With rev-vdW-DF2, we obtain for the reaction Ni(dmap)2* → Ni(dmap)* + dmap* on Ni/Si-terminated NiSi(111) precovered with 3.9 I per nm² (1.54 nm² cell, dmap: 1-dimethylamino-2-propoxide) a r(Ni···O) of the scissile bond in the transition structure of 2.88 Å, a magnitude of the TS imaginary frequency with the slab atoms held fixed of 82 cm⁻¹, a Bader charge on the adsorbate in the transition state (net) of -1.70 e and a zero-point vibrational energy correction to the forward reaction barrier of -0.01 eV. Calculations on an F atom (bonded to C, and to Zr of the surface) of intact adsorbed octafluorocyclobutane on ZrO2(-111) (monoclinic, hydroxylated, bridging OH at 4.5 nm⁻²) (adsorbate coverage of 0.75 per nm²) with PBEsol ΔSCF on r²SCAN+rVV10 geometries (remark: its lab check passed, but had no case like this) yield a F 1s binding energy (referenced to the vacuum level of the adsorbate-free surface, calibrated to one measured line) of 693.81 eV. Calculations on an ordered monolayer of the sulfonic acid C18H38O3S (R-SO3H → RSO3* + H*, R = octadecyl, H* on a surface anion) on bare GaN(10-10) (2.43 molecules per nm², 2 per cell) with rev-vdW-DF2 (remark: this kind of calculation missed its lab check) yield a film thickness from the topmost atom of the uncoated substrate to the topmost atom of the monolayer, ignoring hydrogen of 12.7 Å. With LAK on r²SCAN geometries, we obtain for an In atom (bonded to 5 O; to 6 O without the defect; 2.38 Å from the defect) at an O vacancy (charge 0; the missing O was bonded to 2 In, 1 Ga and 1 Zn; nearest metals Zn at 1.7 Å, Ga at 1.7 Å, In at 2.4 Å, In at 2.4 Å and Ga at 3.3 Å) in amorphous phase of In-Ga-Zn-O with 4:1:1 cation stoichiometry (remark: such values missed their lab check, which had only other elements; a learned potential made the glass; the sign means little, as η is near 1) a nuclear quadrupole interaction constant C_Q(¹¹⁵In) of -142 MHz. Calculations on Sn at the (20-21)[1-210] symmetric tilt grain boundary in hcp Ru (substituting on the most open Ru site, one solute atom per 0.72 nm²) with r²SCAN (remark: this method missed its lab check) yield an E_seg vs. substitutional solute in bulk Ru (E_seg < 0: segregation favored) of -1.01 eV. Calculations on *SiFCH3 → *SiCH3 + *F over Pt(111) with optB88-vdW//rev-vdW-DF2 (remark: not checked against measurements) yield a ΔE_r (each adsorbed species calculated separately) of 1.61 eV. With rev-vdW-DF2, we obtain for EtCpH adsorbed on Al-terminated NiAl(100) (EtCpH: 1-ethylcyclopentadiene) a smallest bond length between C of the adsorbate and Al of the surface of 2.03 Å and a r_max(C–C), adsorbate-internal bonds of 1.57 Å. Calculations on the reaction Y-O-H* + SiH(NMe2)3 → Y-O-SiH(NMe2)2* + HNMe2 (next cycle's ligand exchange; following O-H* + YCp3 → O-Y(C5H5)2* + CpH and then O-Y(C5H5)2* + H2O → O-Y(C5H5)(OH)* + CpH and then O-Y(C5H5)(OH)* + H2O → O-Y(OH)2* + CpH; the grafted Y is bonded to three O and one OH of the surface) on α-cristobalite SiO2(101) with 4.9 single silanols per nm² (1.63 nm² cell) with HSE06-D3(BJ)//r²SCAN+rVV10 (remark: not checked against measurements; a surface group had already gained or lost an atom, unlike in the equation; the reference surface relaxed to a lower form; the starting fragment isn't quite the equation's) yield a reactant E_ad (negative for exothermic adsorption) of -1.21 eV, a final-state energy with the by-product desorbed, referenced to the isolated reactants of -0.91 eV, a net energy change from isolated reactants to isolated products at the most favorable site examined of -1.57 eV, a reaction energy from isolated reactants to adsorbed products (before desorption) of -1.20 eV and an energy of desorption of the volatile reaction product of 0.28 eV. Calculations on the reaction NH3 → NH2* + H* (dissociative adsorption) on bare Pd(111) surface (1.05 nm² supercell) with RPBE//r²SCAN+rVV10 (remark: r2SCAN+rVV10 missed its lab check on barriers; its electronic state is in doubt) yield a forward reaction barrier from the adsorbed state of 1.61 eV, an E_TS relative to separated reactants of 1.17 eV and a reverse activation barrier E_a(rev) of 0.99 eV. Calculations on the Bi_Si defect in sinoite (disilicon dinitride oxide) (spin-polarized, total moment 1 μB at charge state 0 and 0 μB at charge state -1) with HSE06 yield a trap level E_t − E_v (0/-) of 2.48 eV and a trap depth E_c − E_t (0/-) of 4.11 eV. Calculations on a Si dangling bond (backed by two Si and one O) with added S near the interface of HfO2/SiO2 on Si(001) (0.6 Å into the Si from interface 1, the upper (001) face of Si against SiO2) with TASK (remark: one site in one model; shallow levels aren't counted; a lower structure may be missing; the passivant also bonds to other atoms; its rebonding leaves an atom further out short of a bond) yield a preferred charge state for a Fermi level at the Si valence-band edge of 0.00 e and a thermodynamically stable charge state for E_F at the Si CBM of -1 e. Calculations on Mn/Ag(100), single adatom at a close-packed step with PBEsol yield an adatom energy at the step bottom relative to the terrace of -0.417 eV. With r²SCAN+rVV10, we obtain for one Ne atom in glassy ZrSiO4 (at one cell's bottleneck, in a ring of 5 Zr, 4 Si and 9 O atoms, centred 2.06 Å from the nearest atom of the undisturbed glass, closest contact Ne to O 2.34 Å, at the transition state) (remark: a learned potential made the glass) a guest harm. vib. freq. (highest, glass fixed) of 340 cm⁻¹ and a rigid-host harmonic frequency ω of guest mode 2 (in descending order of frequency) of 190 cm⁻¹. With HSE06 on r²SCAN geometries, we obtain for P63mc 4H-SiC with 6.25% O occupancy of the Si sublattice (3.0×10²¹ cm⁻³) (neutral dopant in a periodic supercell, quasi-cubic site with 4 C neighbors, undoped r2SCAN lattice parameters, C_s site symmetry, without SOC) (remark: not checked against measurements; the structure may be peculiar to so small a cell; another form is close in energy, and other methods may prefer it; the valence band edge is ill-defined) a shift of the lowest VBM sublevel (doped − undoped) of -0.402 eV, a weight of the lowest split VBM level in the spectral function of 15 %, an energy of the second-lowest VBM-derived level in the doped crystal relative to the undoped VBM of -0.024 eV, a spectral weight in the next-to-lowest level arising from valence band edge splitting of 31 %, a doping-induced shift of the third-lowest split valence band edge level of 0.368 eV and a third-lowest split VB-edge level spectral weight of 30 %. Calculations on SiH3CH3* → SiH2CH3* + H* on F-precovered, Si-terminated Mo3Si(110) (17.7 F/nm²) (supercell area of 1.35 nm²) with rev-vdW-DF2 (remark: not checked against measurements; the surface itself rearranges; the layer rearranges into a higher form than its reference, and a lower one may exist; an adsorbed state may be short-lived) yield a ΔE_r (each adsorbed species calculated separately) of 1.55 eV. With PBEsol on HSE06 geometries, we obtain for the (P_In–Mg_In) defect complex in zinc-blende indium(III) phosphide [F-43m] (charge 0, spin 1/2, about C1 symmetry, nucleus: P with 1 P at 2.27 Å and 3 In at 2.61 to 2.65 Å, 4.05 Å from the atom with the most spin) a Voronoi spin population of the atom of 0.078 electrons. Calculations on the Σ61 (954)[-111] symmetric tilt grain boundary in bcc Mo with r²SCAN (remark: not checked against measurements) yield a work of separation relative to the crystal's relaxed free surfaces of 4.90 J m⁻² and a bulk work of separation W_sep for the same planes as the GB of 6.41 J m⁻². With ωB97M-V/SMD//B3LYP-D4, we obtain for the aqueous cleavage of the Si-Ge bond of SiH-Ge at a corner of a ten-atom cage cut from silicon and capped with H, as on a (111) face, with Si elsewhere (a cluster model of SiGe) by F⁻ (3 additional explicit water molecules, 1 M etchant, associative mechanism) (remark: this method missed its lab check) a ΔG of the product complex vs. separated reactants (25 °C) of 8.2 kJ/mol. Calculations on an In atom (with a share of the trapped electrons; neighbours O at 2.15, 2.16, 2.19 and 2.27 Å; nearest metal Ga at 2.65 Å; 1.77 Å from the defect) at an O vacancy holding one H (charge -1; as H on metal; the missing O was bonded to 1 In and 2 Ga; nearest metals Ga at 1.7 Å, In at 1.8 Å, Ga at 2.2 Å, Ga at 3.2 Å and Ga at 3.3 Å) in amorphous InGaO_x (In/Ga = 1/5) with LAK on r²SCAN geometries (remark: such values missed their lab check, which had only other elements; a learned potential made the glass; metals trap two of the electrons, and in HSE06 such forms are almost never as stable as charge +1) yield a nuclear quadrupole interaction constant C_Q(¹¹⁵In) of 326 MHz and a quadrupolar asymmetry of 0.76. With PBEsol on HSE06 geometries, we obtain for the Pd_Ti defect in rutile titania (charge +2, spin 1, about Cs symmetry, nucleus: O with 3 Ti at 1.93 to 2.10 Å, 2.69 Å from the atom with the most spin) (remark: a lower, rearranged state exists) an isotropic hyperfine interaction with the oxygen-17 nucleus of -4.64 MHz, an axial component of the ¹⁷O hyperfine tensor, (A∥ − A_iso)/2 of 3.51 MHz, a ¹⁷O quadrupolar coupling constant C_Q of -1.49 MHz and a Voronoi spin population of the atom of 0.085 electrons. With r²SCAN ΔSCF, we obtain for the (Zn_Ga–Te_P) defect complex in cubic gallium(III) phosphide (charge 0, atom: Ga with 3 P at 2.34 Å and 1 Te at 2.61 Å, 2.6 Å from the defect) (remark: such values missed their lab check, which had only other elements; one k-point can split like atoms by about 0.3 eV) a Ga 2p core-level shift relative to the perfect crystal of 0.21 eV, an initial-state component of the gallium 2p XPS chemical shift, referenced to the defect-free host of 0.24 eV and a final-state term of the Ga 2p CLS (referenced to the defect-free bulk) of -0.03 eV. Calculations on an O atom (bonded to 2 Ga and 1 Zn; 3.75 Å from the defect) at interstitial H (charge -1; as H on metal; nearest metals Zn at 1.6 Å, Zn at 1.8 Å, Ga at 2.8 Å, Zn at 2.9 Å and Zn at 2.9 Å) in amorphous GaZnO_x (Ga/Zn = 1/1) with r²SCAN (remark: such values missed their lab check; a learned potential made the glass; usually not the lowest form at this charge) yield a ¹⁷O C_Q of 5.40 MHz and a quadrupolar asymmetry of 0.71. Calculations on a free-standing (10-10) film of 4 cation layers cut from hexagonal (P-3m1) La2O3 (indexed on a 3.9 × 3.9 × 6.1 Å cell, 2×1 cell, with 2 H2O taken up on each face per 48 Å² cell) with one-shot HSE06 on r²SCAN+rVV10 orbitals and geometries (remark: not checked against measurements; sensitive to the arrangement of H; the k-mesh can miss a band edge) yield an electron affinity χ referenced to the bulk CBM on the side with the higher vacuum level of 0.86 eV and an electron affinity E_vac − E_C (bulk E_C, lower of the two faces' vacuum levels) of 0.63 eV. Calculations on a short-circuited metal-insulator-metal stack (metal: Rh(111), insulator: wurtzite Al0.86Sc0.14N(0001)) (abrupt-interface single-domain slab with 8 cation planes, minority cations forming ordered zigzag chains, film lattice imposed in plane on fcc Rh, polarization directed toward higher plane numbers) with r²SCAN+rVV10 (remark: not checked against measurements) yield a cation ⟨q_Bader⟩ in cation layer 7 of 2.32 e and a cation ⟨q_Bader⟩ in cation layer 8 of 2.23 e. With HSE06, we obtain for the Hg_C defect in carbon [Fd-3m] (charge +1, spin 3/2, about Td symmetry, nucleus: C with 4 C at 1.49 to 1.56 Å, 1.49 Å from the atom with the most spin, mean of 12 alike) an isotropic ¹³C hyperfine coupling constant of -5.30 MHz, a ¹³C anisotropic hyperfine parameter b (A∥ = a + 2b) of 0.72 MHz, a Voronoi spin population of the atom of 0.009 electrons, a s-orbital spin population in the atom's PAW sphere of -0.002 electrons and a local p-channel spin population (PAW-sphere projection) of -0.003 electrons. Calculations on Mn substituting for Si at the coincidence interface of Si-terminated CoSi2(111) with Ru(0001) (substituting for Si 0.9 Å from the interface plane, one solute atom per 0.86 nm², matched at 7:13 surface cells, rotated by 5.2°, Ru strained by 2% and 2%) with r²SCAN (remark: not checked against measurements; an idealized interface, with no sites tried inside the Ru) yield a solute segregation energy, referenced to a substitutional site in bulk CoSi2 (negative values favour segregation) of 0.73 eV. Calculations on the reaction La-O + HBr → La-Br + H-O of one molecule with one La-O bond in glassy LaAlO3 (one typical reaction site, bond length 2.36 Å, first shell of the attacked La: 8 O, of the leaving O: 4 La at 106°, 106° and 112° to the bond) with rev-vdW-DF2 on r²SCAN+rVV10 geometries (remark: the same calculation in r2SCAN+rVV10 missed its lab check on reaction energies; a learned potential made the glass; other bonds change too; the search is unsure in glasses with a metal; the molecule falls apart with no barrier; the attacked bond doesn't fully break; includes a lasting rearrangement of the glass) yield an energy change on reaction, starting from the free gas and the gas-free glass (negative when favoured) of 1.15 eV. With r²SCAN with half a core hole, we obtain for an O atom (neighbours Ga at 1.81 Å (which has 4 O), In at 2.09 Å (5 O), Zn at 2.18 Å (5 O), In at 2.41 Å (5 O)) in amorphous InGaZnO4 of low density (4.75 g/cm³) (defect-free, quenched sample 8, 1 eV broadening, energy scale calibrated to ZnO's measured peak) (remark: not checked against measurements; a learned potential made the glass) an absolute height of the 1st of 3 peaks in the oxygen K-edge absorption spectrum of 1.12 Mb, a σ_peak (O K-edge, 2nd of 3 peaks) of 0.95 Mb and an O K-edge absorption cross section at the 3rd of 3 peaks of 0.91 Mb. Calculations on an O atom (bonded to 4 In; 3.52 Å from the defect) at an O vacancy with one H 2.1 Å away (charge -1; as H on metal; the missing O was bonded to 3 In; the metals nearest to the vacant site are In at 1.7 Å, In at 1.8 Å, In at 2.2 Å, In at 3.6 Å and In at 3.9 Å) in amorphous In-Zn oxide (In:Zn = 5:1) with LAK on r²SCAN geometries (remark: such values missed their lab check; a learned potential made the glass; the structure isn't a minimum in HSE06; metals trap two of the electrons, and in HSE06 such forms are almost never as stable as charge +1) yield a ¹⁷O C_Q of 1.60 MHz. Calculations on Mn substituting for Ni at the coincidence interface of NiAl(110) with Si-terminated 3C-SiC(111) (one solute atom per 1.16 nm², matched at 10:14 surface cells, rotated by 10.9°, SiC strained by 1.4% and -0.6%) with r²SCAN (remark: this method missed its lab check; an idealized interface, with no sites tried inside the SiC; may not be fully relaxed; includes a transfer of charge that parted faces wouldn't have) yield a Rice-Wang ΔW_sep per solute, solute retained on the cleaved SiC surface (< 0 embrittling) of 0.74 eV and a change in work of separation per unit area, solute on the SiC fracture surface of 0.10 J m⁻². Calculations on the (Ti_Mg–Ga_Mg) defect complex in rock-salt magnesia (charge -1, spin 1, about C2v symmetry, nucleus: O with 4 Mg at 1.90 to 2.11 Å and 1 Ti at 2.16 Å, 2.16 Å from the atom with the most spin, mean of 2 alike) with PBEsol on HSE06 geometries yield an isotropic hyperfine interaction with the oxygen-17 nucleus of 3.11 MHz, an axial component of the ¹⁷O hyperfine tensor, (A∥ − A_iso)/2 of -2.67 MHz, a ¹⁷O quadrupolar coupling constant C_Q of 1.66 MHz and a Voronoi spin population of the atom of 0.049 electrons. Calculations on gaseous RuCpEt(CO)2 (name: dicarbonyl(cyclopentadienyl)(ethyl)ruthenium) with G0W0@ωB97X-D3(BJ)//ωB97X-D3(BJ) (remark: not checked against measurements) yield an electron binding energy of occupied level 13, numbered downward from the highest with degenerate levels taken together of 15.4 eV, an electron binding energy of occupied level 14, numbered downward from the highest with degenerate levels taken together of 18.1 eV, an electron binding energy of occupied level 15, numbered downward from the highest with degenerate levels taken together of 18.3 eV, an electron binding energy of occupied level 16, numbered downward from the highest with degenerate levels taken together of 18.4 eV, an electron binding energy of occupied level 17, numbered downward from the highest with degenerate levels taken together of 18.6 eV and an electron binding energy of occupied level 18, numbered downward from the highest with degenerate levels taken together of 18.6 eV.